formula; space group; case; functional; remark; result
tetragonal (P42/nmc) phase of HfO2 doped with Ba on 6.25% of cation sites, with 3.12% of the O sites vacant for charge compensation; -; stress-free, one quasi-random Hf30Ba2O62 cell; r²SCAN+rVV10; "not checked against measurements; the tetragonal cell is distorted, and is tetragonal only on average"; "minimum pseudocubic lattice parameter 5.096 angstrom; intermediate pseudocubic lattice constant 5.122 angstrom; longest edge of the pseudocubic cell 5.187 angstrom"
ordered Ga0.125Al0.875N; Cm; interstitial iron atom (Fe_i), an ordered alloy, in the growth that favours it most, with chemical potentials relative to the elements of -0.09 eV for Fe; r²SCAN with HSE06 band edges; "a lower state may be missing; an unsure finite-size correction; not checked against measurements"; "formation energy at the VBM for charge state +3 0.43 eV; formation energy at the VBM for charge state -3 22.97 eV"